Computed values

Task: estimate the r2SCAN result for La2NiGe3 [No. 25].
Answer: imaginary dielectric function ε_2 (interband only) at 0.5 eV 33, imaginary dielectric function ε_2 (interband only) at 0.75 eV 37, imaginary dielectric function ε_2 (interband only) at 1 eV 29, imaginary dielectric function ε_2 (interband only) at 1.25 eV 31, imaginary dielectric function ε_2 (interband only) at 1.5 eV 24 and imaginary dielectric function ε_2 (interband only) at 2 eV 17

Task: estimate the r2SCAN result for NiRuCuGe [No. 216].
Answer: imaginary dielectric function ε_2 (interband only) at 3 eV 14 and imaginary dielectric function ε_2 (interband only) at 5 eV 6.9

Task: estimate the r2SCAN result for Ti5NbNi4 [P4/mmm].
Answer: imaginary dielectric function ε_2 (interband only) at 3 eV 19 and imaginary dielectric function ε_2 (interband only) at 5 eV 11

Task: estimate the r2SCAN result for NbSnSb [Fddd].
Answer: imaginary dielectric function ε_2 (interband only) at 0.5 eV 29, imaginary dielectric function ε_2 (interband only) at 0.75 eV 22, imaginary dielectric function ε_2 (interband only) at 1 eV 25, imaginary dielectric function ε_2 (interband only) at 1.25 eV 26, imaginary dielectric function ε_2 (interband only) at 1.5 eV 27 and imaginary dielectric function ε_2 (interband only) at 2 eV 25

Q: What does r2SCAN give for Sc3SbSe2 [No. 15]?
A: The imaginary dielectric function ε_2 (interband only) at 0.5 eV is 23, the imaginary dielectric function ε_2 (interband only) at 0.75 eV is 6.5, the imaginary dielectric function ε_2 (interband only) at 1 eV is 3.5, the imaginary dielectric function ε_2 (interband only) at 1.25 eV is 3.2, the imaginary dielectric function ε_2 (interband only) at 1.5 eV is 4.1 and the imaginary dielectric function ε_2 (interband only) at 2 eV is 5.9.

Task: estimate the r2SCAN result for Sc3OS [No. 63].
Answer: imaginary dielectric function ε_2 (interband only) at 0.5 eV 29, imaginary dielectric function ε_2 (interband only) at 0.75 eV 30, imaginary dielectric function ε_2 (interband only) at 1 eV 28, imaginary dielectric function ε_2 (interband only) at 1.25 eV 18, imaginary dielectric function ε_2 (interband only) at 1.5 eV 16 and imaginary dielectric function ε_2 (interband only) at 2 eV 12

Task: estimate the r2SCAN result for Ca10Pt7Ge3 [No. 193].
Answer: imaginary dielectric function ε_2 (interband only) at 3 eV 7.5 and imaginary dielectric function ε_2 (interband only) at 5 eV 5.5

Q: What does r2SCAN give for NbMnPt2 [No. 123]?
A: The imaginary dielectric function ε_2 (interband only) at 0.5 eV is 18, the imaginary dielectric function ε_2 (interband only) at 0.75 eV is 20, the imaginary dielectric function ε_2 (interband only) at 1 eV is 20, the imaginary dielectric function ε_2 (interband only) at 1.25 eV is 32, the imaginary dielectric function ε_2 (interband only) at 1.5 eV is 36 and the imaginary dielectric function ε_2 (interband only) at 2 eV is 37.

Task: estimate the r2SCAN result for Ba2Ag2Al [No. 15].
Answer: imaginary dielectric function ε_2 (interband only) at 3 eV 5.8 and imaginary dielectric function ε_2 (interband only) at 5 eV 3.8

Q: What does r2SCAN give for Zr2AuAl [No. 123]?
A: The imaginary dielectric function ε_2 (interband only) at 0.5 eV is 52, the imaginary dielectric function ε_2 (interband only) at 0.75 eV is 35, the imaginary dielectric function ε_2 (interband only) at 1 eV is 37, the imaginary dielectric function ε_2 (interband only) at 1.25 eV is 35, the imaginary dielectric function ε_2 (interband only) at 1.5 eV is 20 and the imaginary dielectric function ε_2 (interband only) at 2 eV is 20.

Task: estimate the r2SCAN result for BaPd6In12 [No. 166].
Answer: imaginary dielectric function ε_2 (interband only) at 3 eV 8.8 and imaginary dielectric function ε_2 (interband only) at 5 eV 5.0

Task: estimate the r²SCAN+rVV10 result for La2PbSb [No. 63].
Answer: imaginary dielectric function ε_2 (interband only) at 0.5 eV 18, imaginary dielectric function ε_2 (interband only) at 0.75 eV 17, imaginary dielectric function ε_2 (interband only) at 1 eV 15, imaginary dielectric function ε_2 (interband only) at 1.25 eV 13, imaginary dielectric function ε_2 (interband only) at 1.5 eV 11 and imaginary dielectric function ε_2 (interband only) at 2 eV 14